First-principles data

- F/Si(100) at a coverage of 10.2 nm⁻² (substrate initially bare with p(2×2) buckled dimers), recoil ejection of SiF2 from the surface, recoil group: whole SiF2, direction: outward normal, Si-Si bonds to surface: 2, depth of group's Si below highest atom: 1.49 Å, cell: 1.18 nm², temperature: 0 K: DFT-r2SCAN mean length of its Si-Si bonds to the surface (before the kick) 2.34 Å, mean Si-F bond length within the group (before the kick) 1.60 Å, sum of Bader charges over the group's atoms prior to recoil -0.15 e